## H-terminated Si(001)-(2×1) with nonrebonded SB steps, reaction SiHCl(g) + H* → SiH2Cl* (insertion in a surface bond) at a surface Si atom at a step's edge, periodic surface cell, 4.73 nm²
r2SCAN+rVV10 results
remark: not checked against measurements
Ea (relative to the adsorbed state): 0.15 eV
apparent activation energy (TS relative to the separated reactants): -0.67 eV
reverse barrier: 1.74 eV

## α-cristobalite SiO2(101) terminated by 4.9 non-geminal single silanol groups per nm², reaction O-Mo(NMe2)3* → O-MoH(NMe2)2* + MeN=CH2 (β-hydride elimination; following O-H* + Mo(NMe2)4 → O-Mo(NMe2)3* + HNMe2; the grafted Mo is bonded to one O of the surface), periodic surface cell, 1.63 nm²
ωB97M-V//r2SCAN+rVV10 results
remark: not checked against measurements
activation energy: 1.19 eV
activation energy of the reverse reaction starting from the adsorbed products: 0.18 eV

## H/Ge(110) surface, H-covered everywhere but the reaction site, reaction SbH3(g) → SbH2* + H* (dissociative adsorption) at two bonded surface atoms (bare Ge and bare Ge), periodic surface cell, 1.36 nm²
RPBE//r2SCAN+rVV10 results
remark: r2SCAN+rVV10 missed its lab check on barriers
Ea (relative to the adsorbed state): 0.59 eV
apparent activation energy (TS relative to the separated reactants): 0.58 eV
reverse barrier: 1.75 eV

## amorphous Si3N4 with 4.3×10¹⁴ cm⁻² NH2 and 4.3×10¹⁴ cm⁻² NH, reaction N-H* + Ru(acac)3 → N-Ru(acac)2* + Hacac (Ru(acac)3 = tris(acetylacetonato)ruthenium) at a full inhibitor layer of acetic acid (bound by AcOH + NH2* → C2H3O2* + NH3; 4.3 per nm²), simulation cell cross-section 1.16 nm²
rev-vdW-DF2//r2SCAN+rVV10 results
remark: not checked against measurements; crowded by its periodic images; from a constrained structure, not a true saddle; its edge-sharing tetrahedra may be unusually reactive; one patch of a glass that a learned potential made; the slab has a lower form
activation energy Ea referenced to the adsorbed state: 4.10 eV